First-principles data

According to PBEsol, neutral Hg_Se in Na₂HgSe₂ (space group I4/mmm) (25 atoms per supercell, pure elements as reference) has a formation energy E_f of 1.46 eV. At the PBEsol level, AgTeI (space group C2/m) (remark: without LO-TO splitting) shows a top zone-centre optical mode of 169 cm-1. According to r2SCAN, Sc₅Ru₄Ga (space group P4/mmm) has an E_f of -0.65 eV/atom. At the DD-RSH-CAM level, NaGaTe2 (space group I-42d) shows a calculated largest eigenvalue gap in the neighborhood of the Fermi level of 2.590 eV and a calculated HOMO-LUMO energy gap ΔEHL of 2.590 eV. According to LDA, Sn₆Te₇S₂ (space group P1) (remark: doubtful: it includes the strain energy of another functional's geometry) has an enthalpy of mixing ΔH_mix from the R-3m end members Sn₂Te₃ and Sn₂S₃ of 25.96 meV atom⁻¹. At the HSE12s level, a (1 1 0) slab of TiVRuSn (space group F-43m) (film thickness 8.9 Å) shows a calculated energy gap of 0.00 eV. At the r2SCAN+SOC level, a (1 0 0) slab of α-MoB (film thickness 4.7 Å) (remark: doubtful: it includes the strain energy of another functional's geometry) shows a surface energy γ of 3.76 J m⁻². At the HSE06 level, Co_Rh in ScMnRh₂ (space group Fm-3m) (1-in-16 replacement) shows a density of states within about 0.4 eV of the Fermi energy of 0.307 states/eV per atom, a spin polarisation in the vicinity of the Fermi level of -18.72 %, a total spin moment per cell of 39.75 μ_B and a largest atomic spin magnetic moment of 4.339 μ_B. At the PBEsol level, a (1 0 0) slab of In₅PAs₃Sb (space group Imm2) (film thickness 8.7 Å) shows an electron affinity of 4.05 eV. According to TASK, the (010) surface of TaRhP (space group Pnma) (5.6 Å film) has a work function φ of 4.09 eV. At the r2SCAN level, a (1 1 0) slab of Ta₅Mo₃ (space group P4/mmm) (film thickness 9.1 Å) shows a work function φ of 4.69 eV. According to r2SCAN, neutral Pt_Al (11-fold site) in Co₂PtCu₄Al₃ (space group P3m1) (30 atoms per supercell, pure elements as reference) has a formation energy E_f of -0.58 eV. According to r2SCAN+D3(BJ), a (11-20) slab of MgYCuP₂ (space group P3m1) (film thickness 12.0 Å) has an electron affinity of 3.08 eV. According to PBEsol, neutral Vac_Sb (5-fold site) in Zr₂PdSb₃ (space group P-4m2) (supercell size: 24 atoms) has a density of states within about 0.4 eV of the Fermi energy of 0.601 states/eV per atom. At the r2SCAN level, a (11-20) slab of CrWN₂ (space group R3m) (film thickness 4.3 Å) (remark: not the ground state) shows a mean nearest-neighbor separation of 1.974 Å, a vertical distance between the film's topmost and bottommost nuclei of 2.949 Å and a closest atom–atom distance of 1.903 Å. According to r2SCAN, Pb_Sn in SnGe₂Si₉ (space group Cm) (1-in-4 replacement) has a unit-cell parameter a of 17.22 Å, a b of 3.939 Å, a cell parameter along the c axis of 7.881 Å, an avg. dopant–NN distance (4 neighbors) of 2.591 Å and a ΔV_atom/V_atom of 0.302 %. At the r2SCAN level, a (0001) slab of Mg₃YCu₃ (space group P6₃/m) (film thickness 6.5 Å) (remark: doubtful) shows a density of states within about 0.2 eV of the Fermi energy of 0.456 states/eV per atom. At the HSE06 level, a (10-11) film of IrRh2In4 (about 8 Å thick (on the ordered crystal's own axes), with Pb for the outermost In) shows a density of states within about 0.2 eV of the Fermi energy of 0.421 states/eV per atom. According to PBEsol, a (1 1 0) slab of La₃AuZn₂ (space group P4/mmm) (film thickness 7.9 Å) has a work function φ of 3.15 eV. According to PBEsol, Sc2Te3 (space group Fddd) has an E_f of -1.23 eV/atom. According to PET-OMat-S (machine-learned potential), a neutral N vacancy (next to 2 In and 4 Sc) in Sc3In2AlN6 (space group P2/m) (24-atom cell, from the pure elements) has a formation energy E_f of 2.19 eV. According to MACE-MPA-0 (machine-learned potential), S_N (next to 5 Hf and 1 Ti) in Hf₂TiN₃ (space group P2₁/m) (1-in-12 replacement) has an energy of substitution of 2.56 eV. At the r2SCAN+rVV10 level, the (101) surface of IrCoGe4 (space group P4/mmm) (13.3 Å film) (remark: doubtful: the cells may differ in a second way, such as a distortion that only some of them made, so their differences needn't come from the stated change) shows a surface energy γ of 1.12 J m⁻². According to HSE12s, La₂GaAlSi₄ (space group Amm2) (remark: doubtful) has an enthalpy of mixing ΔH_mix from the Amm2 end members La₂GaAl₅ and La₂GaSi₅ of -9.420 meV atom⁻¹. According to r2SCAN+SOC, the (100) surface of TaNb2C3 (space group P4/nmm) (9.4 Å film) has a work function φ of 3.80 eV. At the r2SCAN level, a (11-20) slab of Co₂PdNi₄ (space group R-3m) (film thickness 3.8 Å) shows a surface energy γ of 2.18 J m⁻². At the PBEsol+DMFT level, Co substituting for Mg in post-perovskite MgGeO3 (space group Cmcm) (1 in 6) shows a largest long-lived d-shell local moment in the paramagnetic state of 2.901 μ_B and a largest instantaneous d-electron local moment of 2.919 μ_B. According to HISS, a (11-20) slab of CsAuF₆ (space group R-3) (film thickness 4.0 Å) has a calculated Eg^dir of 5.541 eV. At the HSE06 level, the (10-10) surface of MgYSc2Zn4 (space group R-3m) (5.4 Å film) shows a work function φ of 3.31 eV. At the PBEsol level, WPd4 (space group I4/m) (remark: without LO-TO splitting) shows a top zone-centre optical mode of 226 cm-1. At the HSE06 level, a sheet of MgTeMoO₆ (space group P2₁2₁2) (1 monolayer) shows an electron band mass of 1.00 m_e. According to r2SCAN, Hf₂Ta₃Nb₃C₈ (space group C2/m) has a density of states within about 0.4 eV of the Fermi energy of 0.301 states/eV per atom.